Computed values

Cu(111) (clean surface), reaction Ru(tmm)(CO)3 → Ru(tmm)(CO)2* + CO* (Ru(tmm)(CO)3 = tricarbonyl(trimethylenemethane)ruthenium) at a full inhibitor layer of diethyl sulfide (bound by Et2S → C4H9S* + ½ H2; 2.7 per nm²), lateral cell area 1.48 nm², under 10 Pa of gas; transition-state theory on r2SCAN+rVV10 (remark: not checked against measurements; the inhibitors move aside, over an unknown barrier; the top may be a constrained point on the way into the layer; with estimated vibrations); log10 of the pre-exponential factor for the reaction from the adsorbed state in s⁻¹ at 250 °C: 13.0; log k (base 10, k in s⁻¹) for the surface reaction from the adsorbed state at 250 °C: 5.7
amorphous In-Zn oxide (In:Zn = 1:3), O atom (bonded to 1 In and 3 Zn; 2.60 Å from the defect) at an O vacancy holding one H (charge +1; as H on metal; the missing O was bonded to 1 In and 3 Zn; nearest metals Zn at 1.9 Å, In at 2.1 Å, Zn at 2.3 Å, Zn at 2.8 Å and Zn at 3.2 Å); LAK on r2SCAN geometries (remark: such values missed their lab check; a learned potential made the glass; the sign means little, as η is near 1); ¹⁷O QCC (C_Q): -1.71 MHz
Ti-doped monoclinic HfO2 (P21/c) with 12.5% of cation sites substituted, lattice-matched to the polar phase's (001) plane under 0% biaxial strain, own minimum-energy orientation, cation disorder from a single Hf28Ti4O64 SQS; r2SCAN+rVV10; density: 9.649 g/cm³; effective frequency of the polar lattice vibrations: 334 cm⁻¹
clean Ge(001)-2x1, reaction SiH3Cl(g) → SiH2Cl* + H* (dissociative adsorption) at neighbouring atoms of two dimers in one row (bare Ge and bare Ge), surface supercell of 2.56 nm²; HSE06-D3(BJ)//r2SCAN+rVV10 (remark: not checked against measurements); precursor-state adsorption energy before reaction (negative = bound): -0.54 eV; product energy referenced to the separated reactants: -1.43 eV
transition state of the gas-phase protolysis Rh(CH2CHCHCH2)Cp + HCOOH → Rh(CH2CHCHCH2)(HCOO) + CpH, on the singlet surface; ωB97X-D3(BJ); H···C separation in the nascent bond: 1.40 Å; BO_Mayer(H–C) of the forming bond: 0.46
B in place of Al at the 180° domain wall on (10-10) in wurtzite AlN, the zigzag inversion boundary IDB*, at -2% biaxial strain across the polar axis, charge 0, one defect per 92 Å² of wall; r2SCAN on r2SCAN+rVV10 geometries (remark: not checked against measurements); E_b to the domain wall (positive if attractive): 0.238 eV; absolute energy difference between the two domains: 0.000 eV
P4mm PbTiO3(001) slab between two RuO2-terminated SrRuO3(001) electrodes held at the same potential, 17 cation planes thick, ending in PbO, cubic perovskite SrRuO3 strained to fit the film, abrupt single-domain model, with Sr in place of all the outermost cations at its top interface, polarized away from the top interface; PBEsol with a finer k-mesh on r2SCAN+rVV10 geometries (remark: the same calculation in HSE06 missed its lab check; sensitive to spin; a band edge is near the Fermi level in r2SCAN+rVV10, so carriers may spill into the film); electron injection barrier at the electrode from which the polarization points away: 1.30 eV; E_C − E_F at the interface that the polarisation points towards: 0.01 eV; hole Schottky barrier height with polarization pointing away from the interface: 0.30 eV; hole injection barrier at the electrode to which the polarization points: 1.59 eV
Si, interstitial H adjacent to a single vacancy (H_i–V_Si), charge -1, spin 1, about C3v symmetry, nucleus: Si with 3 Si at 2.34 to 2.37 Å, with the most spin, mean of 3 alike; DD-PBE0 on HSE06 geometries (remark: the ground state is unsure); local spin population from Voronoi analysis: 0.333 electrons
GaN, N monovacancy adjacent to a P substitutional on N (VN–PN), charge 0, spin 1/2, about Cs symmetry, nucleus: Ga with 4 N at 1.94 to 1.96 Å, 5.57 Å from the atom with the most spin, mean of 2 alike; hybrid DFT (HSE06) (remark: the isotropic part lacks core polarization); gallium-69 contact hyperfine constant: 35.7 MHz; axial hyperfine coupling constant b of ⁶⁹Ga (with A∥ = a + 2b): 1.76 MHz
N on O's site in amorphous In-Ga-Zn oxide (In:Ga:Zn = 2:1:2), at an O site originally bonded to Zn at 1.98 Å, In at 2.08 Å, In at 2.09 Å, Fermi level at the conduction band minimum, against ½N2 and ½O2; hybrid DFT (HSE06) (remark: a learned potential made the glass; not checked against measurements, and a related check on crystals missed; one site in one model); formation energy in charge state +1: 5.39 eV; formation energy in charge state -1: 3.97 eV
bare α-quartz SiO2(0001), closed by siloxane bridges, band of the antisymmetric Si-O stretch of O bonded to Hf and two Si (the lower in wavenumber of 2 such; one mode per cell) at the reacting site after the step HfCl4 → HfCl3* + Cl*, simulation cell of 1.4 nm²; DFT-PBEsol (remark: not checked against measurements; the product may have lower forms; rough, from few k-points); IR intensity per cell summed over both in-plane directions: 1200 km/mol
amorphous InGaZnO4 with a surface OH density of 6.9 nm⁻², O atom (bonded to C) of intact adsorbed CO, adsorbed at an areal density of 0.86/nm²; r2SCAN ΔSCF on r2SCAN+rVV10 geometries (remark: its lab check passed, but had no case like this; one small patch, and a learned potential made the glass; the surface is metastable, as it has a lower form; at best metastable, as a reacted form is lower; a bond of the surface opens); O 1s core-level binding energy (CLBE, from the surface's pre-adsorption vacuum level, aligned to one measured peak): 536.29 eV; E_B(O 1s) − E_B(substrate O 1s): 1.75 eV; O 1s BE shift from the substrate line (initial-state part only): 0.66 eV; final-state component of the O 1s CLS (referenced to the substrate line): 1.09 eV
pre-reaction adduct of MoOF4 with Si(NH2)(OSiH3)3 on the gas-phase route to MoO(NHSi(OSiH3)3)F3 + HF, singlet; second reactant: a molecular model of an amino group on oxide; surface modeled: silicon oxynitride; ωB97X-D3(BJ); H-F internuclear distance for the bond formed in going from reactants to products: 2.58 Å; Mayer bond order for the hydrogen–fluorine bond established in the course of the reaction: 0.00
tetragonal (P42/nmc) ZrO2 co-doped with Y on 6.25% and Ge on 3.12% of the cation sites, with compensating vacancies on 1.56% of the O sites, fully relaxed Zr29Y2GeO63 supercell, one special quasi-random structure; DFT-PBEsol (remark: the same calculation in r2SCAN+rVV10 missed its lab check); total energy relative to the ferroelectric orthorhombic phase (Pca21): -26.0 meV per formula unit
interstitial O at an asymmetric Σ75 (3 -4 0)/(2 -11 10) GB in fcc Rh, 52.2°, site no. 2 of 164 in order of increasing energy from a machine-learning potential, 0.92 solutes per nm²; DFT-PBEsol (remark: not checked against measurements; the solute changed the boundary's structure); binding energy relative to the solute's most stable bulk Rh site, negative when bound: -1.88 eV
amorphous Si3N4 with 4.3 NH2 and 4.3 NH per nm², tricarbonyl(2,3-dimethylbutadiene)ruthenium adsorbed on a full inhibitor layer of acetylacetone (enol) (bound by Hacac + NH2* → C5H7O2* + NH3; 3.4 per nm²), less one molecule per cell,, 1.16 nm² cell, gas at 10 Pa; transition-state theory on r2SCAN+rVV10 (remark: not checked against measurements; one patch of a glass that a learned potential made; the slab has a lower form; with estimated vibrations); log10 of the equilibrium fractional coverage by the intact molecule at 250 °C, ignoring reactions: -7.9
Al0.25Ga0.75N(0001)–Al2O3 interface structure, Al atom (bonded to 3 N at 1.88 to 1.91 Å; 1.9 Å from the defect's centre; 6.0 Å into the Al0.25Ga0.75N from the interface at the Ga face (0001) of Al0.25Ga0.75N) at an N vacancy (charge 0; spin moment 1 μB; 6.1 Å into the Al0.25Ga0.75N from the interface at the N face (000-1) of Al0.25Ga0.75N) in a stack; r2SCAN ΔSCF on HSE06 geometries (remark: atoms' shifts narrowly missed their lab check; one small model of the interface; the glass has partly ordered; the mean of any spin-split line; includes a move of the unpaired electrons, which photoemission may not show; the frozen core made Al's shifts 12% off in test molecules); ΔBE(Al 2p) vs. the interior average of defect-free Al0.25Ga0.75N: 0.11 eV
TiO2 in its rutile form, (111) thin film under 50% of the strain needed to match the WO2 lattice, space group C2/c, parent rutile axes a ≤ b, single-domain state at 0 K, strain held fixed; r2SCAN+rVV10 with PBEsol's Born charges and ε∞ (remark: this method missed its lab check; undoped rutile TiO2 comes out much too soft); average static permittivity ⟨ε_s⟩: 150; static dielectric constant perpendicular to the film: 164; static relative permittivity along the a axis: 108; static permittivity ε_b: 108; static dielectric constant along c: 233
the reaction Mo(CH2CHCH2)* + O* → Mo* + CH2CH(CH2)O* on Mo(321); harmonic transition-state theory on optB88-vdW//rev-vdW-DF2 (remark: the same calculation in rev-vdW-DF2 missed its lab check on barriers; the saddle is only one stage's, and another may be higher; DFT didn't follow the whole path); base-10 logarithm of the per-site forward rate constant in s⁻¹ at 200 °C and unit coverages: -14.4; base-10 logarithm of the per-site forward rate constant in s⁻¹ at 300 °C and unit coverages: -9.6; base-10 logarithm of the per-site forward rate constant in s⁻¹ at 400 °C and unit coverages: -6.2; log10 of the reverse rate constant in s⁻¹ at 300 °C, per site at unit coverages: 5.1
HfCl4 on clean Al(111), coverage 0.91 × 10¹⁴ cm⁻², molecular state; RPA@PBEsol//r2SCAN+rVV10 (remark: not checked against measurements); adsorption energy E_ads (negative = exothermic): -0.70 eV
monoclinic (P21/c) Hf0.5Zr0.5O2 with Cr on 18.8% of the cation sites and compensating vacancies on 4.69% of the O sites, stress-free, one quasi-random Hf13Zr13Cr6O61 cell; r2SCAN+rVV10 (remark: the atoms moved further after the cell was relaxed, which leaves some stress); tr(ε^S)/3 (static, relative): 18.3; lowest principal low-frequency permittivity at constant strain, electronic plus ionic: 16.2; middle principal static relative permittivity at fixed strain: 18.9; largest eigenvalue of the static dielectric tensor at fixed strain: 19.7
c-In2O3, Se substitutional on O (SeO), charge +2, atom: Se with 1 O at 1.84 Å and 3 In at 2.45 to 2.69 Å, part of the defect; DFT (r2SCAN); Se Bader charge q (ground state): -0.06 e
isolated neutral Ne–Sn diatomic system, lowest-energy electronic solution found, vs. two non-interacting atoms; scalar-relativistic LDA (remark: not checked against measurements); interaction energy at a separation of 0.5 Å: 980.6 eV; interaction energy at a separation of 0.6 Å: 553.2 eV; interaction energy at a separation of 0.7 Å: 332.8 eV; interaction energy at a separation of 0.8 Å: 211.6 eV; interaction energy at a separation of 0.9 Å: 137.5 eV; interaction energy at a separation of 1 Å: 86.41 eV
gas-phase dissociation EtNH2 → C2H5 + NH2, parent molecule: ethylamine; CCSD(T)//ωB97X-D3(BJ) (remark: not checked against measurements); ΔE_diss(0 K): 3.56 eV